Simulation summary

## cubic Ga4AsN3 (P-43m, cubic)
PBE+D3 results
volume: 14 Å³ per atom